DFT results

Q: What does GGA-PBEsol give for ordered AlP0.875As0.125 [Cm] ((010) in-plane biaxial strain of +1%) (remark: doubtful)?
A: The effective mass of electrons is 0.19 m_0.

Q: What does GGA-PBE give for AlSn2VO8 [I-4]?
A: The effective mass of electrons is 2.13 m_0.

Task: estimate the GGA-PBEsol result for Ga8PAs6Sb [Pmm2] ((001) in-plane biaxial strain of +2%) (remark: doubtful: the gap is so narrow that the bands may be inverted).
Answer: effective mass of electrons 0.02 m_0

Q: What does GGA-PBE give for NaBa2LaTi4O12 [P-42m] (on the lattice of NaPb2LaTi4O12) (remark: doubtful)?
A: The effective mass of electrons is 0.60 m_0.

Q: What does rev-vdW-DF2 give for Ga3AlB2N6 [Amm2] (under 1 GPa)?
A: The effective mass of electrons is 0.34 m_0.

Task: estimate the PBEsol+D3(BJ) result for ordered In0.5Ga1.5O3 [Cm].
Answer: effective mass of electrons 0.20 m_0

Task: estimate the r²SCAN result for Y2Ga2AlInN6 [P1] ((001) in-plane biaxial strain of -0.8%).
Answer: effective mass of electrons 0.36 m_0

Q: What does GGA-PBE give for In4GaAlP6 (indium gallium aluminum phosphide) [Cm] (+3% [100] uniaxial strain, lateral dimensions fixed)?
A: The effective mass of electrons is 0.05 m_0.

Task: estimate the GLLB-SC result for ordered Hg0.25Mg0.75S [P3m1].
Answer: effective mass of electrons 0.27 m_0

Q: What does vdW-DF-cx give for WSSe [P-6m2] ((0001) in-plane biaxial strain of -2%)?
A: The effective mass of electrons is 0.43 m_0.

Task: estimate the GGA-PBE result for ordered Ge0.25Si0.75 [P3m1] ((0001) in-plane biaxial strain of +2.4%).
Answer: effective mass of electrons 0.12 m_0

Q: What does r²SCAN give for Mg3CdZn4O8 (magnesium cadmium zinc oxide) [Pm]?
A: The effective mass of electrons is 0.25 m_0.

Task: estimate the GLLB-SC result for elpasolite Cs2LiYCl6 [Fm-3m] (ε_[110] = +1%, uniaxial).
Answer: effective mass of electrons 1.30 m_0

Q: What does GGA-PBEsol give for Sr3ScNbO7 [I4mm]?
A: The effective mass of electrons is 0.43 m_0.

Q: What does GGA-PBE give for Y2SnSiO7 [Cm]?
A: The effective mass of electrons is 0.53 m_0.

Q: What does r²SCAN+D3(BJ) give for GaP (gallium phosphide) [R-3m] (under 8 GPa)?
A: The effective mass of electrons is 0.28 m_0.
In experiments on GaP (F-43m), the electron mass is 0.25 m_e (n-type, cyclotron mass, B along [100], pulsed-field cyclotron resonance).